Computed values

Within GGA-PBEsol, K2CdSiS4 in I-42m, No. 121 is found to have a m_h* (harmonic average over directions) of 1.473 m_e. Within r2SCAN meta-GGA, TaSi2 in C2/m is found to have a density of electronic states g(E) within roughly 0.2 eV on either side of the Fermi level of 0.514 states/eV per atom. Bi2Te3 in P-3m1, No. 164 ((0001) in-plane biaxial strain of +1%) was studied in PBEsol+D3(BJ), where its m_h* (harmonic average over directions) equals 0.399 m_e. Measurements on unstrained Bi2Te3 (R-3m) find a hole mass of 0.21 m_e (300 K). Within r2SCAN meta-GGA, MgPb2Zn3Te6 in Pmm2, No. 25 is found to have a m_h* (harmonic average over directions) of 0.597 m_e. GaAlNBi in P3m1, No. 156 was studied in OFR2, where its mean atomic volume equals 19.5 Å³ per atom. Within evGW@r²SCAN, W3S2Se2Te2 in P3m1 (at 1 GPa) (remark: doubtful: the step to a band edge, which was taken from another method's bands, may not hold here) is found to have a calculated min. direct gap of 2.141 eV. Within rVV10, C5H3I2N in Fmm2, No. 42 is found to have a shear modulus (VRH average) of 5.00 GPa, an isotropic Young's modulus in the Voigt–Reuss–Hill (VRH) scheme of 13.42 GPa and a VRH Poisson's ratio of 0.341. Ca4Mn3Zn in Pmm2, No. 25 was studied in GGA-PBEsol, where its density of electronic states g(E) within roughly 0.2 eV on either side of the Fermi level equals 0.977 states/eV per atom, its spin polarization around the Fermi energy equals -51.79 % and its largest local spin magnetic moment μ_spin equals 3.515 μB. Within LDA+SOC, NaNbS2 in P-6m2, No. 187 ((0001) in-plane biaxial strain of -2%) is found to have a m_h* (harmonic average over directions) of 0.688 m_e. Within PET-MAD-S 1.6 (machine-learned potential), GeGa2S4 in C2/m is found to have a lowest zone-center optical phonon frequency (negative if imaginary) of -55.00 1/cm. Within GGA-PBEsol, KBaAs in P-62m, No. 189 is found to have a mean atomic volume of 33.9 Å³ per atom. Within GGA-PBEsol, MgZn5Se2Te4 in P3m1, No. 156 is found to have a mass per unit volume of 5.272 g/cm^3, a mean nearest-neighbour distance of 2.554 Å, an a-axis lattice constant of 4.210 Å, a lattice parameter c of 20.92 Å and an average distance from the Zn site to its 4 nearest neighbors of 2.568 Å. Within vdW-DF3-opt2, La2Ir3PdSi4 in P-4m2, No. 115 is found to have a mean atomic volume of 17.8 Å³ per atom. Ni6Pd2Sn3Sb in Pmm2, No. 25 was studied in MACE-MPA-0 (machine-learned potential), where its ΔE_f equals -0.18 eV atom⁻¹. BeAg2GeSe4 in Ama2 was studied in GGA-PBEsol, where its a-axis lattice constant equals 8.480 Å, its b lattice parameter equals 8.116 Å, its lattice parameter c equals 10.63 Å, its mass per unit volume equals 5.570 g/cm^3 and its mean nearest-neighbour distance equals 2.329 Å. MgCdCoAs2O8 in P1, No. 1 ((001) in-plane biaxial strain of +0.8%) was studied in r2SCAN meta-GGA, where its magnetic moment per atom equals 0.23 μB per atom.